First-principles data

DFT-r2SCAN predicts that orthorhombic Ca₃FeF₈ [Cmcm, No. 63] has a net magnetic moment of 0.33 μB per atom.
DFT-PBEsol gives tetragonal FeCoGa₂ [P4/mmm, No. 123] (under uniaxial strain of -1.2% in the [110] direction) a net magnetic moment of 0.09 μB per atom.
DFT-PBEsol gives rhombohedral Sb₂RuFeO₆ [R3, No. 146] a net magnetic moment of 0.38 μB per atom.
DFT-PBE predicts that CrFe4B2Si [I4/mcm] (at 10 GPa) has a net magnetic moment of 0.66 μB per atom.
DFT-r2SCAN predicts that hexagonal ZrVS₄ [P6̄m2, No. 187] has a net magnetic moment of 0.17 μB per atom.
DFT-PBEsol predicts that cubic Rb₂AgMnF₆ [Fm3̄m, No. 225] (under uniaxial strain of +1.6% in the [111] direction) has a net magnetic moment of 0.40 μB per atom.
rSCAN gives O3-NaVO₂ (remark: not the ground state) a net magnetic moment of 0.50 μB per atom.
DFT-PBE gives tetragonal NiCu₂Be [P4/mmm, No. 123] (at the lattice parameters of NiCu₂Zn) a net magnetic moment of 0.00 μB per atom.